Simulation summary

At the rMS-RPBEl level, La6LuScO2 (lanthanum lutetium scandium oxide) (Fm-3m, No. 225) (ε_biax = +1% in the (001) plane) shows a N(E) within ~0.2 eV of E_F of 0.860 states/eV per atom, an E(ε) − E(0) of 1.114 meV atom⁻¹ and a half-trace of the in-plane stress tensor (compression negative) of 0.810 GPa. According to HISS, Sr2Si3Al (P-6m2, No. 187) (remark: doubtful) has a N(E) within ~0.2 eV of E_F of 0.390 states/eV per atom. According to rev-vdW-DF2, AgZnGe (silver zinc germanide) (F-43m, No. 216) has a N(E) within ~0.2 eV of E_F of 0.356 states/eV per atom and a mean carrier speed at the Fermi energy of 10.63 10⁵ m/s. According to DFT (LDA), Sn2TiS3Se3 (R3, No. 146) has a N(E) within ~0.2 eV of E_F of 0.280 states/eV per atom. According to DFT (LDA), Ni2CuIn (I4/mmm) has a N(E) within ~0.2 eV of E_F of 0.362 states/eV per atom and a mean carrier speed at the Fermi energy of 6.686 10⁵ m/s. According to DFT-r2SCAN, Ta2NbSb (tantalum niobium antimonide) (P42/mmc, No. 131) has a N(E) within ~0.2 eV of E_F of 0.425 states/eV per atom. At the SCAN+rVV10 level, NiGe (P4/nmm) shows a N(E) within ~0.2 eV of E_F of 0.296 states/eV per atom and a mean carrier speed at the Fermi energy of 6.239 10⁵ m/s. At the WC level, LaPdNiZn (R3m) shows a N(E) within ~0.2 eV of E_F of 0.493 states/eV per atom and a mean carrier speed at the Fermi energy of 4.401 10⁵ m/s.